Calculated properties

(101) face of alpha-cristobalite SiO₂ carrying 4.9 hydroxyls per square nanometre as single silanols, C atom (in C4H14N3Sn; bonded to 3 H and N; one of 4 alike) of the adsorbed product of the step O-Sn(NMe2)3* + NH3 → O-Sn(NH2)(NMe2)2* + HNMe2 (earlier: Sn(NMe2)4 binds at O-H and loses NMe2 as HNMe2), adsorbate coverage of 0.61 per nm² by HSE06 ΔSCF on r2SCAN+rVV10 geometries (remark: its lab check passed, but had no case like this; the product may have lower forms) -> C 1s XPS peak position on a binding-energy scale zeroed at the adsorbate-free surface's vacuum level and calibrated with one measured line 291.37 eV
amorphous HfO2 with 6.7 OH per nm², C atom (bonded to 3 H and C; one of 3 alike) of intact adsorbed AlEt3, coverage 0.84 per nm² by PBEsol ΔSCF on r2SCAN+rVV10 geometries (remark: its lab check passed, but had no case like this; one small patch, and a learned potential made the glass) -> C 1s XPS peak position on a binding-energy scale zeroed at the adsorbate-free surface's vacuum level and calibrated with one measured line 288.72 eV
pristine rhodium (111) substrate, C atom (bonded to H, 2 C and Mg, and to Rh of the surface) of intact adsorbed MgCp2, adsorbate coverage of 1.01 per nm² by r2SCAN ΔSCF on r2SCAN+rVV10 geometries (remark: its lab check passed, but had no case like this; partly dissociated, with a bond stretched by over 18%; at best metastable, as a reacted form is lower) -> BE(C 1s) relative to the Fermi edge with single-line experimental calibration 284.05 eV
bare Ir(111), C atom (bonded to H and 2 C, and to 2 Ir of the surface) of intact adsorbed (1,3-cyclohexadiene)(methylcyclopentadienyl)iridium, coverage 0.98 per nm² by PBEsol ΔSCF on r2SCAN+rVV10 geometries (remark: its lab check passed, but had no case like this; partly dissociated, with a bond stretched by over 18%) -> BE(C 1s) relative to the Fermi edge with single-line experimental calibration 284.89 eV